Computed values

Calculations on a phosphorus atom occupying a nitrogen lattice site in TiWN [I4₁md] (1 out of 10) with r²SCAN+rVV10 yield a density of states N(E) averaged over approximately EF ± 0.4 eV of 0.520 states/eV per atom.

Calculations on a lithium atom occupying a nickel lattice site in Cu3Au-type PtNi₃ (1 out of 24) with DFT-r2SCAN yield a density of states N(E) averaged over approximately EF ± 0.4 eV of 1.077 states/eV per atom, a spin polarization near EF of -70.51 %, a net spin magnetic moment per cell of 21.82 μ_B and a maximum site-projected spin moment of 0.978 μ_B.

With DFT-PBEsol, we obtain for Ti2NbCo3 [C2/c] a density of states N(E) averaged over approximately EF ± 0.4 eV of 0.842 states/eV per atom.

Calculations on a neutral antimony vacancy (site 3 of 5) in Sb₁₀Se₃ [R3̄m] (periodic cell with 52 atoms) with vdW-DF-cx yield a density of states N(E) averaged over approximately EF ± 0.4 eV of 0.233 states/eV per atom.

With DFT-r2SCAN, we obtain for Hf₂MnB₂ [P4/mbm] a density of states N(E) averaged over approximately EF ± 0.4 eV of 0.374 states/eV per atom.

With DFT-HSE06, we obtain for a neutral strontium vacancy (next to 4 Sn and 12 Zn) in Sr₂Zn₅Sn₃ [P4mm] (periodic cell with 30 atoms) a density of states N(E) averaged over approximately EF ± 0.4 eV of 0.260 states/eV per atom.

Calculations on Co₂Pd₃Ni [P1] with DFT-r2SCAN yield a density of states N(E) averaged over approximately EF ± 0.4 eV of 0.875 states/eV per atom, a spin polarization near EF of -67.12 % and a maximum site-projected spin moment of 2.160 μ_B.

With TM, we obtain for a platinum atom occupying a molybdenum lattice site in TiMoSi [Pnma] (1 out of 8) a density of states N(E) averaged over approximately EF ± 0.4 eV of 0.585 states/eV per atom.

With DFT-PBEsol, we obtain for a neutral silicon vacancy (site 4 of 6) in VMoPt₄Si₆ [Pm] (periodic cell with 24 atoms) a density of states N(E) averaged over approximately EF ± 0.4 eV of 0.433 states/eV per atom.

Calculations on C substituting for P (5-fold site) in WP2 [Cmc21] (6.25% C) with DFT-HSE06 yield a density of states N(E) averaged over approximately EF ± 0.4 eV of 0.155 states/eV per atom.

With DFT-r2SCAN, we obtain for P substituting for S (next to 2 Ta and 1 Zr) in TaZrS4 [P2/m] (1 in 16) (remark: doubtful: the average over energy may be far from the value at the Fermi level itself, and can even change the other way) a density of states N(E) averaged over approximately EF ± 0.4 eV of 0.343 states/eV per atom.

With SG4, we obtain for Na substituting for Ca in Ca2Mg3Ir [P63/mmc] (1 in 12) a density of states N(E) averaged over approximately EF ± 0.4 eV of 0.567 states/eV per atom.

Calculations on Ge substituting for Al (next to 4 Rh and 4 Ru) in RuRhCoAl3 [P4mm] (1 in 12) with DFT-r2SCAN yield a density of states N(E) averaged over approximately EF ± 0.4 eV of 0.317 states/eV per atom.

With MS-B86bl, we obtain for Cd substituting for Ag (site 3 of 3) in AuAg5In2 [Pbam] (1 in 20) a density of states N(E) averaged over approximately EF ± 0.4 eV of 0.280 states/eV per atom.

Calculations on ordered Si₀.₅Ge₈.₅C [Cm] (close dopant pair) with DFT-PBEsol yield a density of states N(E) averaged over approximately EF ± 0.4 eV of 0.097 states/eV per atom and an E_int of the pair (< 0 for attraction) of 0.356 eV.

Calculations on ordered ScPt₅Sb₀.₅As₀.₅ [I4/mmm] with vdW-DF3-opt1 (remark: doubtful: the average over energy may be far from the value at the Fermi level itself, and can even change the other way) yield a density of states N(E) averaged over approximately EF ± 0.4 eV of 0.238 states/eV per atom.

Calculations on neutral antisite cobalt on the manganese sublattice (next to 8 Mn) in Mn₄Co₃ [R3̄] (periodic cell with 28 atoms) with DFT-PBEsol (remark: doubtful) yield a density of states N(E) averaged over approximately EF ± 0.4 eV of 0.850 states/eV per atom, a spin polarization near EF of 67.06 %, a net spin magnetic moment per cell of 53.76 μ_B and a maximum site-projected spin moment of 2.728 μ_B.

With AM05, we obtain for a neutral Ni interstitial in SrNiSi [P4/nmm] (24-atom cell) a density of states N(E) averaged over approximately EF ± 0.4 eV of 0.638 states/eV per atom.

Calculations on Pt₂CuAl [I4/mmm] with DFT-r2SCAN yield a density of states N(E) averaged over approximately EF ± 0.4 eV of 0.240 states/eV per atom.

Calculations on Ag substituting for Nb in NbIr3 [Pm-3m] (25% Ag) with DFT-HSE06 yield a density of states N(E) averaged over approximately EF ± 0.4 eV of 0.491 states/eV per atom.

With rMS-RPBEl, we obtain for a neutral niobium vacancy in Ti₂NbRh₃ [P4/mmm] (periodic cell with 24 atoms) a density of states N(E) averaged over approximately EF ± 0.4 eV of 0.829 states/eV per atom.

With DFT-PBEsol, we obtain for TiNi₃Al₆ [Amm2] a density of states N(E) averaged over approximately EF ± 0.4 eV of 0.497 states/eV per atom.

Calculations on a germanium atom occupying an indium lattice site in InBi (indium bismuthide) [P6̄m2] (1 out of 18) with DFT-r2SCAN (remark: doubtful: the cells may differ in a second way, such as a distortion that only some of them made, so their differences needn't come from the stated change) yield a density of states N(E) averaged over approximately EF ± 0.4 eV of 0.480 states/eV per atom.

With DFT (LDA), we obtain for ordered In₀.₅Ga₁.₅NAs [Cmm2] a density of states N(E) averaged over approximately EF ± 0.4 eV of 0.138 states/eV per atom.

Calculations on Cd substituting for Mg in MgIr2In [Fm-3m] (1 in 8) with optB86b-vdW yield a density of states N(E) averaged over approximately EF ± 0.4 eV of 0.364 states/eV per atom.

Calculations on a neutral La interstitial in La3Rh4Ga2 [C2/m] (27-atom cell) with DFT-PBEsol yield a density of states N(E) averaged over approximately EF ± 0.4 eV of 0.634 states/eV per atom.

Calculations on MgMoRh₂ [P4/mmm] with DFT-r2SCAN yield a density of states N(E) averaged over approximately EF ± 0.4 eV of 0.627 states/eV per atom.

With DFT-r2SCAN, we obtain for a nickel atom occupying a chromium lattice site in CrFeAs [P6̄2m] (1 out of 9) (remark: not the ground state) a density of states N(E) averaged over approximately EF ± 0.4 eV of 0.879 states/eV per atom, a spin polarization near EF of 3.99 %, a net spin magnetic moment per cell of 34.77 μ_B and a maximum site-projected spin moment of 2.818 μ_B.

With BLYP, we obtain for a neutral magnesium vacancy (site 2 of 3) in SrMg₅ [P4/mmm] (periodic cell with 54 atoms) a density of states N(E) averaged over approximately EF ± 0.4 eV of 0.506 states/eV per atom.

With DFT (LDA), we obtain for ordered Sc₄.₅In₁.₅N [P3̄m1] a density of states N(E) averaged over approximately EF ± 0.4 eV of 0.809 states/eV per atom.

Calculations on W substituting for Bi in La8Bi3Te4Se [R-3m] (1 in 6) with rev-vdW-DF2 yield a density of states N(E) averaged over approximately EF ± 0.4 eV of 0.461 states/eV per atom.

With DFT-HSE06, we obtain for a neutral tungsten vacancy (6-fold site) in Ta₂WAlC₂ [P3m1] (periodic cell with 48 atoms) a density of states N(E) averaged over approximately EF ± 0.4 eV of 0.196 states/eV per atom.